First-principles data

With HSE06 hybrid DFT, we obtain for the Cl–Sn complex (Cl$_{O}$–Sn$_{Zn}$) in wurtzite ZnO (P6$_3$mc, hexagonal) (remark: shallow levels aren't counted) a highest stable charge state of 3 e and a lowest stable charge state of 1 e.
With HSE06 hybrid DFT, we obtain for a MgTe(1 0 0) slab (F$\bar{4}$3m, cubic) (top layer a half-occupied layer of Mg, then Te, from the bulk band edges) an E$_{vac}$ − E$_{CBM}$ of 4.1 eV.
Calculations on H at an interstitial site (H$_{i}$) in Ag$_2$Al$_2$Te$_3$S (C2, monoclinic) (in the growth that favours it most) with r²SCAN+rVV10 with HSE06 band edges yield an E$_{form}$ at the VBM (q = +1) of 0.90 eV and an E$_{form}$ at the VBM (q = -1) of 2.59 eV.
With r2SCAN meta-GGA, we obtain for Cd and Zn on each other's sites in CdZn$_3$Se$_4$ (P$\bar{4}$3m, cubic) (charge: 0) a total energy change on exchanging the positions of two nearby atoms of -0.07 eV.
With r2SCAN meta-GGA, we obtain for the (10-12) surface of GdCuO2 (P63/mmc) (ending in half a plane of O over half a plane of O and CuO, from the bulk band edges) an ionization energy of 5.0 eV.
Calculations on a neutral Te vacancy (V$_{Te}$) in MoTe$_2$ (P$\bar{6}$m2, hexagonal) (site 2h at 1/3 2/3 0.06, Te-rich) with r²SCAN+rVV10 yield an unrelaxed E$_{form}$ of 3.05 eV and a change in total magnetic moment of 0.0 μB.
With r²SCAN with HSE06 band edges, we obtain for O vacancy in Pr4Ga2O9 (P21/c) (site 4e at 0.42 0.0 0.11, in the growth that favours it most) (remark: further charges may be stable) a formation energy (E$_F$ = E$_g$/2) of 0.32 eV.
Calculations on a Zr$_2$PdSb$_3$(0 0 1) slab (P$\bar{4}$m2, tetragonal) (top layer Sb, then Zr) with r2SCAN meta-GGA yield a half the trace of the surface stress tensor (tensile positive) of 0.6 N/m.
With r²SCAN+rVV10 with HSE06 band edges, we obtain for a F vacancy (V$_{F}$) in BaAgTeF (P4/nmm, tetragonal) a ZPL for capture of a valence-band hole (initial charge state 0) of 1.49 eV, a d$_{FC}$ (hole capture, initial charge state 0) of 0.39 eV, a mean energy of the phonons coupled to hole capture by a centre of charge 0 of 17 meV, a lower limit of the Huang-Rhys parameter for hole capture at q = 0 of 22.9, a classical barrier height E$_b$ for nonradiative h⁺ capture at q = 0 of 0.77 eV and a photoluminescence peak energy for radiative recombination of a valence-band hole with the defect in charge state 0 of 1.10 eV.
With r²SCAN with HSE06 band edges, we obtain for Si replacing B (Si$_{B}$) in Cs$_3$B$_6$H$_{12}$Se$_4$Br (P6$_3$mc, hexagonal) (site 6c at 0.44 0.56 0.67) a (−1/+1) thermodynamic transition level above the valence band edge of 3.15 eV and a (−1/+1) thermodynamic transition level below the conduction band edge of 2.47 eV.
With HSE06 hybrid DFT, we obtain for a 10H-SiC(10$\bar{1}$0) slab (P3m1, trigonal) (top layer Si$_2$C$_2$ (out of Si$_3$C$_3$), then Si$_4$C$_4$, from the bulk band edges) an ionization energy of 6.2 eV. As measured, SiC (phase not stated) has an ionisation energy of 6.46 eV (p-type; sum of electron affinity and band gap).
Calculations on a P self-interstitial (P$_{i}$) in B$_2$AsP (P$\bar{4}$m2, tetragonal) (in the growth that favours it most) with r²SCAN with HSE06 band edges yield a formation energy (E$_F$ = E$_g$/2) of 7.13 eV.
Calculations on MnSi$_2$O$_5$ (C2/c, monoclinic) with r²SCAN+U yield a V/N of 10 A^3/atom.
Calculations on the (01-12) surface of Ba4Nb2O9 (P-3m1) (ending in half a plane of O over Nb, from the bulk band edges) with HSE06 hybrid DFT yield an ionization energy of 5.7 eV.
Calculations on the Lu–W complex (Lu$_{Hf}$–W$_{Hf}$) in m-HfO$_2$ with r2SCAN meta-GGA yield a (0/+1) thermodynamic transition level above the valence band edge of 2.47 eV, a (−1/0) thermodynamic transition level above the valence band edge of 3.04 eV and a (−2/−1) thermodynamic transition level above the valence band edge of 4.55 eV.
With r²SCAN+rVV10, we obtain for a Cd$_3$BeTe$_4$(0 0 1) slab (I$\bar{4}$2m, tetragonal) (top layer a half-occupied layer of Cd, then 2 Te, from the bulk band edges) an ionization energy of 5.2 eV.
With r2SCAN meta-GGA, we obtain for a MgPtNbO$_6$(1 0 0) slab (P4$_2$nm, tetragonal) (top layer 3 O, then MgPtNb) an outward shift δz of outer O atoms with respect to mid-slab of 0.08 Å.
Calculations on As replacing S (As$_{S}$) in InGeS$_3$ (P$\bar{3}$1m, trigonal) with r²SCAN+rVV10 with HSE06 band edges yield a (−1/0) thermodynamic transition level above the valence band edge of 1.05 eV and a (−1/0) thermodynamic transition level below the conduction band edge of 0.86 eV.
Calculations on a Se vacancy (V$_{Se}$) in WMo$_3$Se$_2$S$_6$ (P$\bar{6}$m2, hexagonal) (in the growth that favours it most) with r²SCAN+rVV10 with HSE06 band edges yield a formation energy (E$_F$ = E$_g$/2) of 1.41 eV.
Calculations on Ga replacing Ti (Ga$_{Ti}$) in TiO$_2$-II with HSE06 hybrid DFT yield a (0/+1) thermodynamic transition level above the valence band edge of 0.44 eV, a (0/+1) thermodynamic transition level below the conduction band edge of 3.75 eV, a (−1/0) thermodynamic transition level above the valence band edge of 0.73 eV and a (−1/0) thermodynamic transition level below the conduction band edge of 3.46 eV.
Calculations on a W antisite on the Se site (W$_{Se}$) in 3R-WSe$_2$ (R3m, rhombohedral) (site 3a at 0 0 0.42) with r²SCAN+rVV10 with HSE06 band edges yield a (+1/+2) thermodynamic transition level above the valence band edge of 0.14 eV, a (+1/+2) thermodynamic transition level below the conduction band edge of 1.41 eV, a (0/+1) thermodynamic transition level above the valence band edge of 0.65 eV, a (0/+1) thermodynamic transition level below the conduction band edge of 0.89 eV, a (−1/0) thermodynamic transition level above the valence band edge of 1.03 eV and a (−1/0) thermodynamic transition level below the conduction band edge of 0.51 eV.
Calculations on a CaCu5-type YCo$_5$(10$\bar{1}$0) slab (top layer Co, then 2 Co and, on the other side, top layer YCo, then Co) with r2SCAN meta-GGA yield a mean surface energy γ of 1.88 J m⁻² and an azimuthally averaged mean surface stress (tensile > 0) of 1.3 N/m.
With r2SCAN meta-GGA, we obtain for a WO$_3$(0 0 1) slab (P2$_1$2$_1$2$_1$, orthorhombic) (top layer O, then WO$_2$, from the bulk band edges) an E$_{vac}$ − E$_{CBM}$ of 6.1 eV. As measured, WO3 (P21/c) has an electron affinity of 6.4 eV.
Calculations on a Ba$_2$CoO$_4$(0 0 1) slab (Pnma, orthorhombic) (top layer Ba, then 2 O) with r²SCAN+U yield a specific surface energy of 0.6 J m⁻².